Calculated properties

Crystal	Space group	System	measured	Method	Remark	Result
SrScInSnO6	R3	-	-	HSE06	-	effective mass of electrons 0.35 m_e
trigonal Pd₂In₃	No. 164	-2.4% uniaxial strain along [0001]	-	PBEsol	doubtful: the k-mesh, or the interpolation on it, may be too coarse; without LO-TO splitting	highest Γ-point phonon frequency 203 cm-1
Cu2SiO4	I-42d	-	-	MACE-MPA-0 (machine-learned potential)	-	lowest Γ-point phonon frequency excluding acoustic modes (imaginary reported as negative) 83.66 cm-1
cubic CaCuAgIn	No. 216	-	-	HSE06	-	bulk modulus K 57 GPa
orthorhombic Sc₂B₃C	No. 44	-	-	PET-OMAD-S (machine-learned potential)	-	bulk modulus K 200 GPa
tetragonal ordered Sn₀.₅Ge₀.₄Si₀.₁	No. 82	-	-	r2SCAN+SOC	-	heat of formation 0.05 eV atom⁻¹
monoclinic RbSiH₂	No. 5	-	-	PBEsol	-	heat of formation -0.13 eV atom⁻¹
rhombohedral InAl₅N₄As₂	No. 146	+2.4% biaxial strain in the (0001) plane	-	LDA	-	relative permittivity ε_r (electronic contribution, averaged over directions) 7.324; orientationally averaged refractive index in the long-wavelength limit 2.706
TiPtCuAl	F-43m	-	-	r2SCAN	-	V/N 14.3 Å³/atom
tetragonal TiCrRu₆	No. 123	-	-	PBEsol	-	V/N 13.4 Å³/atom
tetragonal ZrSc₃Au₄	No. 107	-	-	MACE-MPA-0 (machine-learned potential)	-	heat of formation -0.61 eV atom⁻¹
rhombohedral Mg₃Zn₂Se₂Te₃	No. 160	-	-	PBEsol	doubtful	static dielectric constant ε_0 9.5
alpha-Ti₃AlC₂	-	-	band gap 0 eV (MAX phase, a metal, no gap)	r2SCAN	-	calculated band gap E_g 0.00 eV
tetragonal Al₃Zr	No. 123	on the lattice of Mg3Zr	-	WC	-	N(E) within ~0.2 eV of E_F 0.834 states/eV per atom; average Fermi velocity 4.071 10⁵ m/s
monoclinic Mg₂Si₂PSbAs₂	No. 5	-	-	SevenNet-l3i5 (machine-learned potential)	-	V/N 24.8 Å³/atom
tetragonal Ba₂ScTaO₆	No. 123	-	-	PBEsol	-	isotropic shear modulus μ (Hill approximation) 100.3 GPa; aggregate Young's modulus Y (VRH) 248.6 GPa; C11 281.3 GPa; C12 94.10 GPa; C13 88.11 GPa
tetragonal Pd₇In	No. 139	+1% uniaxial strain along [100]	-	rev-vdW-DF2	-	N(E) within ~0.2 eV of E_F 1.282 states/eV per atom
BaAuIn3	I4mm	-	-	MS2	-	N(E) within ~0.2 eV of E_F 0.398 states/eV per atom
trigonal Pt₃Ag₂	No. 164	-	-	SevenNet-l3i5 (machine-learned potential)	-	V/N 16.4 Å³/atom
cubic Ti₃Sn	No. 221	+1% uniaxial strain along [111], other dimensions held	-	WC	doubtful	average Fermi velocity 1.821 10⁵ m/s
tetragonal Ga₅NAs₄	No. 82	-	-	PBEsol	without LO-TO splitting	highest Γ-point phonon frequency 517 cm-1
CaPdAu6	I4/mmm	-	-	r2SCAN	without LO-TO splitting	highest Γ-point phonon frequency 243 cm-1
Zr3CN	R32	-	-	PBEsol	-	lowest Γ-point phonon frequency excluding acoustic modes (imaginary reported as negative) 136.1 cm-1; basal-plane resistivity due to electron-phonon scattering at room temperature 96.45 μΩ-cm; c-axis electron-phonon resistivity at room temperature 71.74 μΩ-cm; electron-phonon coupling constant λ 0.767; electronic mean free path ℓ at room temperature 1.912 nm
hexagonal HfCu₂	No. 191	+2.25% biaxial strain in the (0001) plane	-	r2SCAN	-	unit cell dimension a 4.319 Å; lattice parameter c 2.797 Å; density 11.23 g/cm^3; average nearest-neighbour interatomic distance 2.595 Å; minimum first-shell distance around Cu 2.494 Å; largest Cu–ligand distance in the first coordination shell 2.494 Å